{"compound": "2H-aluminum nitride", "system": "complex of a Hf dopant on an Al site and an O dopant on a N site (HfAl–ON), charge +1, spin 1/2, about C1 symmetry, nucleus: Al with 4 N at 1.88 to 1.90 Å, 5.32 Å from the atom with the most spin", "method": "PBEsol on HSE06 geometries", "remark": "the isotropic part lacks core polarization", "isotropic component of the aluminum-27 hyperfine interaction [MHz]": 30.4, "²⁷Al dipolar hyperfine coupling b (A∥ = a_iso + 2b) [MHz]": 1.63}
{"compound": "alpha-alumina", "space_group": "R-3c", "system": "Be dopant on an Al site (BeAl), charge +2, spin 3/2, about C3 symmetry, nucleus: Al with 6 O at 1.83 to 2.00 Å, 2.0 Å from the atom with the most spin", "method": "HSE06 hybrid DFT", "remark": "the isotropic part lacks core polarization", "isotropic component of the aluminum-27 hyperfine interaction [MHz]": -12.6, "²⁷Al dipolar hyperfine coupling b (A∥ = a_iso + 2b) [MHz]": -0.04}